First-principles data

Crystal  Symmetry  System  Functional  Remark  Result
Ti(CH3NCH2)(N(CH3)2) adsorbed on Si/Ti-terminated C54-TiSi2(131) (axes a < b < c)  -  -  rev-vdW-DF2  -  net QTAIM charge on the adsorbate 0.00 e; change in work function due to adsorption of one adsorbate per 1.11 nm² -0.74 eV; highest harmonic wavenumber of the adsorbate 3012 cm⁻¹
a free-standing (101) film of 4 cation layers cut from anatase (I41/amd) TiO2  -  2×1 cell, with 1 NH3 taken up on each face per 39 Å² cell  r2SCAN+rVV10  not checked against measurements; sensitive to the arrangement of H; the k-mesh can miss a band edge  IE (higher-E_vac face) 5.77 eV; ionization energy of the surface with the lower vacuum level 5.73 eV; depth of the conduction band minimum below the higher of the two surface vacuum levels 3.06 eV; EA (lower-vacuum-level face) 3.03 eV; calculated electronic band gap (counting any surface states) 2.7 eV
In-Ga-O in the amorphous phase (In:Ga at. ratio 1:1)  -  O atom (bonded to 3 In; to 3 In and 1 Ga without the defect; 2.95 Å from the defect) at an O vacancy holding one H (charge -1; as H on metal; the missing O was bonded to 3 In; nearest metals In at 1.6 Å, In at 2.1 Å, Ga at 3.1 Å, In at 3.5 Å and In at 3.6 Å)  LAK on r2SCAN geometries  such values missed their lab check; a learned potential made the glass; it may ionize in a larger cell; metals trap two of the electrons, and in HSE06 such forms are almost never as stable as charge +1  C_Q(¹⁷O) 4.20 MHz
dizirconium silicide  No. 140  -  r2SCAN+SOC  not checked against measurements  Sharvin conductance per unit area through the (001) plane 0.521 ×10¹⁵ S/m²; Sharvin conductance per unit area through the (100) plane 0.294 ×10¹⁵ S/m²; Sharvin conductance per unit area through the (110) plane 0.290 ×10¹⁵ S/m²; Sharvin conductance per unit area through the (101) plane 0.458 ×10¹⁵ S/m²; Sharvin conductance per unit area through the (111) plane 0.420 ×10¹⁵ S/m²; average Sharvin conductance per unit area over all plane orientations 0.387 ×10¹⁵ S/m²
V_O–2F complex near the interface of a-Al2O3 on a-In3GaZn2O8  -  distance from interface 2 into the amorphous In3GaZn2O8: 6.7 Å  HISS  one site in one model; the defect moves or rebonds away from this site; a lower structure may be missing; not checked against measurements  passivation energy gain relative to 2 free F atoms (positive = bound), for the Fermi level at EV in a-In3GaZn2O8 2.09 eV; EB (positive = exothermic binding) from 2 atomic F, midgap EF in a-In3GaZn2O8 5.27 eV; passivation energy gain relative to 2 free F atoms (positive = bound), for the Fermi level at EC in a-In3GaZn2O8 8.46 eV
monoclinic hafnium oxide  -  complex formed by H in an interstitial position and H in an interstitial position, total spin moment of 1 μB in the -1 charge state and 0 μB in the -2 charge state, with a metastable structure in the -2 charge state  DFT-HSE06  one charge is never the lowest (negative U); the pair isn't bound at some charges  ΔQ (-1/-2) 4.69 amu^½ Å; maximum ionic displacement between the -1 and -2 charge states 0.96 Å
SiHN(C(CH3)(NCH(CH3)2))(CH(CH3)2)* → SiN(C(CH3)(NCH(CH3)2))(CH(CH3)2)* + H* on the Ni/Si-terminated NiSi(111) surface  -  -  r2SCAN+rVV10//rev-vdW-DF2  the same calculation in rev-vdW-DF2 missed its lab check; the surface itself rearranges  reaction barrier measured from the adsorbed reactant 0.04 eV
amorphous In-Zn oxide (In:Zn = 1:1)  -  O atom (neighbours Zn at 1.98 Å (which has 4 O), Zn at 2.00 Å (4 O), Zn at 2.06 Å (4 O), In at 2.17 Å (5 O); 2.73 Å from the defect) at an O vacancy (charge 0; the missing O was bonded to 3 In; nearest metals In at 1.8 Å, In at 1.9 Å, In at 2.7 Å, Zn at 3.0 Å and Zn at 3.3 Å), 1 eV broadening, energy scale calibrated to ZnO's measured peak  r2SCAN with a full core hole  such values missed their lab check; a learned potential made the glass  photon energy at which the O K-edge absorption cross section first reaches 0.25 Mb 531.79 eV; absorption-weighted mean photon energy ⟨E⟩ at the O K edge from 528 to 548 eV 538.53 eV; O K-edge XANES peak energy (peak 1 of 5) 533.6 eV; O K-edge absorption peak energy (2nd of 5 peaks) 535.1 eV; energy of the 3rd of 5 absorption maxima at the oxygen K edge 538.7 eV; energy of the 4th of 5 peaks in the oxygen K-edge X-ray absorption spectrum 543.0 eV